Q: What does HSE06@PBE give for Sn<sub>3</sub>S<sub>2</sub>Se<sub>4</sub> (R3, #146)?
A: The calculated lowest direct bandgap is 1.544 eV.

Task: estimate the DFT-HSE06 result for a (11-20)-oriented surface of In<sub>2</sub>PSb (P3m1, #156) (film 8.9 angstroms in thickness).
Answer: calculated lowest direct bandgap 1.556 eV

Task: estimate the DFT-PBEsol result for a neutral Ti-on-Ta antisite (TiTa) in Ti<sub>3</sub>TaSi<sub>4</sub> (Pmmm, #47) (32-site supercell).
Answer: average nearest-neighbor outward relaxation at the defect site -0.022 Å and largest host-atom relaxation distance 0.044 Å

Task: estimate the DFT-r2SCAN result for a neutral Al vacancy (VAl) (next to 8 Al, 2 Mo and 2 Ti) in Al<sub>6</sub>MoTi (C2/m, #12) (24-site supercell).
Answer: D(E) averaged from about 0.4 eV below to about 0.4 eV above E<sub>F</sub> 0.359 states/eV per atom

Q: What does DFT-r2SCAN give for a slab model of the (001) surface of FeS<sub>2</sub> (about 8 Å thick, with tellurium in place of the outermost sulfur)?
A: The electron affinity (EA) is 4.21 eV.

Q: What does DFT (LDA) give for GaMg<sub>2</sub>Be<sub>9</sub> (P-62m, #189) (remark: doubtful: it includes the strain energy of another functional's geometry)?
A: The ΔE<sub>mix</sub> vs. P-6m2 Be<sub>3</sub>Mg and P-6m2 Be<sub>3</sub>Ga is -58.05 meV atom⁻¹.

Q: What does SevenNet-0 (machine-learned potential) give for RuTiBa<sub>2</sub>O<sub>6</sub> (P4/mmm, #123)?
A: The single-crystal elastic constant C44 is 84.70 GPa and the isotropic Poisson ratio (VRH) is 0.286.

Task: estimate the DFT-PBE result for a (001)-oriented surface of GaCsS<sub>2</sub>-mC16 (film 5.5 angstroms in thickness).
Answer: ionization energy 4.97 eV

Q: What does HSE06@PBE give for SnHfO<sub>4</sub> (P2<sub>1</sub>/c, #14)?
A: The calculated band-gap energy is 4.39 eV.

Q: What does rVV10 give for a freestanding sheet of VTiP<sub>2</sub>Te<sub>6</sub> (C2, #5) (1 layer thick)?
A: The average nearest-neighbor distance is 2.565 Å, the separation of the outermost nuclei along the surface normal is 3.650 Å, the lattice constant a is 6.996 Å and the lattice constant b is 11.80 Å.

Task: estimate the DFT-PBE result for a (0001)-oriented surface of hcp Zn (P6<sub>3</sub>/mmc, #194) (film 4.9 angstroms in thickness).
Answer: D(E) averaged from about 0.2 eV below to about 0.2 eV above E<sub>F</sub> 0.293 states/eV per atom

Task: estimate the DFT-HSE06 result for a (11-20)-oriented surface of Zn<sub>4</sub>S<sub>3</sub>Se (P3m1, #156) (film 3.8 angstroms in thickness).
Answer: ionization energy 6.91 eV

Q: What does DFT-r2SCAN give for Sb substituting for Ge (site 2 of 3) in Si5C2Ge3 (Cm) (1 in 9)?
A: The lattice constant a is 11.72 Å, the lattice constant b is 3.610 Å, the c-axis length is 8.895 Å, the doped-site bond distance d<sub>avg</sub>, averaged over the 4 nearest neighbours is 2.494 Å and the ΔV/V (per-atom volumes) is 1.629 %.

Q: What does DFT-PBE give for a (110)-oriented surface of L10 ZnNi (P4/mmm, #123) (film 7.7 angstroms in thickness)?
A: The average nearest-neighbor distance is 2.489 Å, the slab thickness between the outermost nuclei is 5.930 Å and the min. internuclear distance is 2.448 Å.

Q: What does RPBE give for a neutral Ga vacancy in InGaPAs (R3m) (28-atom cell)?
A: The calculated largest gap near E<sub>F</sub> is 0.464 eV and the calculated energy separation between the highest filled and lowest empty states is 0.000 eV.

Task: estimate the EAM (force field) result for Ti2CuAl3 (Cm) (remark: without LO-TO splitting).
Answer: ω<sub>max</sub>(Γ) 307 cm-1